Q: What does LDA give for the (010) Ga5AgCa6 surface [Cmmm, No. 65] (thickness t = 23.0 Å) (remark: doubtful: it includes the strain energy of another functional's geometry)?
A: The surface energy is 0.90 J/m2.

Task: estimate the r²SCAN result for the (110) NbZr2HfN4 surface [P4/mmm, No. 123] (thickness t = 4.5 Å).
Answer: work function 2.83 eV

Task: estimate the LDA result for the (100) Fe7Si surface [I4/mmm, No. 139] (thickness t = 5.9 Å).
Answer: density of states within about 0.2 eV of the Fermi level 1.110 states/eV per atom, spin polarisation near the Fermi level -9.91 % and largest spin moment on one atom 2.375 μB

Q: What does r²SCAN give for a (11-20) film of MgHfAs2 (about 8 Å thick (on the ordered crystal's own axes), with P for the outermost As)?
A: The electron affinity is 4.02 eV.

Task: estimate the HSE06 result for Al4GaP2Sb3 [Imm2, No. 44].
Answer: volume 25.4 Å³/atom

Task: estimate the r²SCAN result for Zn4Mg2S5N [Cm, No. 8] (pair arrangement: intermediate).
Answer: lattice constant a 10.44 Å, lattice constant b 7.543 Å, lattice constant c 11.46 Å and shortest distance between the two N atoms 5.226 Å

Q: What does r²SCAN give for the point defect Na_Cr in C11b AlCr2 [I4/mmm, No. 139] (1 of 18 replaced)?
A: The density of states within about 0.4 eV of the Fermi level is 0.714 states/eV per atom.

Task: estimate the HLE17 result for BiNbZr2 [P4/mmm, No. 123].
Answer: theoretical band gap 0.00 eV

Q: What does r²SCAN give for the point defect P_In in cubic In2Ge2O7 (1 of 8 replaced)?
A: The lattice constant a is 9.784 Å, the mean distance from the doped site to its 2 nearest neighbours is 1.681 Å and the change in volume per atom is 1.391 %.

Task: estimate the HISS result for Hg4Mg4SeSTe6 [Cm, No. 8].
Answer: theoretical band gap 0.61 eV

Task: estimate the r²SCAN result for the (110) Au2PtLa8 surface [C2/m, No. 12] (thickness t = 5.0 Å).
Answer: surface energy 0.74 J/m2

Q: What does PET-MAD-S 1.6 (machine-learned potential) give for PbBiRu [Fdd2, No. 43]?
A: The shear modulus (Hill average) is 40.50 GPa, the Young's modulus (Hill average) is 104.1 GPa, the highest zone-centre vibration of the computed cell is 204.3 cm⁻¹, the Poisson's ratio (Hill average) is 0.285, the longitudinal speed of sound in a polycrystal is 3.368 km/s and the transverse speed of sound in a polycrystal is 1.848 km/s.

Q: What does HSE06 give for the (100) ordered Ga0.5Al0.5P surface [C2/m, No. 12] (thickness t = 19.3 Å)?
A: The surface energy is 0.44 J/m2.

Task: estimate the PBEsol result for Ca substituting for Ba in BaMgSnAs2 [Cc] (1 in 6).
Answer: density of states within about 0.4 eV of the Fermi level 0.149 states/eV per atom

Task: estimate the PBEsol result for the (10-10) Sn2Al3RhSc3 surface [P-62m, No. 189] (thickness t = 18.0 Å).
Answer: work function 3.80 eV

Task: estimate the HSE03 result for the point defect Co_Ni[0] in NiCoTi2Si2 [Pmc21, No. 26] (24 atoms per supercell) (remark: doubtful: the average over energy may be far from the value at the Fermi level itself, and can even change the other way).
Answer: density of states within about 0.4 eV of the Fermi level 0.556 states/eV per atom

Task: estimate the HSE06 result for the (10-10) Ag3MgCa2 surface [P-3m1, No. 164] (thickness t = 4.3 Å) (remark: doubtful).
Answer: work function 3.05 eV

Task: estimate the r²SCAN result for the (110) LaCN2F surface [P21/m, No. 11] (thickness t = 12.6 Å).
Answer: ionization potential 5.50 eV

Task: estimate the HSE06 result for a (111)-cut slab of In8ZnAg3 (film thickness ~11 Å).
Answer: work function 4.01 eV

Task: estimate the r²SCAN result for Ga3NPSb [Cm, No. 8].
Answer: volume 19.1 Å³/atom

Q: What does PBEsol give for a neutral Si-on-C antisite (site 2 of 2) in Ge2Si3C3 [Amm2] (32-atom cell, from the pure elements)?
A: The formation energy is 0.47 eV.

Task: estimate the HISS+SOC result for the (11-20) Th2N2S surface [P-3m1, No. 164] (thickness t = 12.0 Å).
Answer: ionization potential 4.38 eV

Task: estimate the PBEsol result for TaHf5C6 [C2/m, No. 12].
Answer: formation energy -0.98 eV/atom

Task: estimate the TM result for a neutral P-on-Pd antisite (4-fold site) in La2Pd4P3 [C2] (36-atom cell).
Answer: density of states within about 0.4 eV of the Fermi level 0.321 states/eV per atom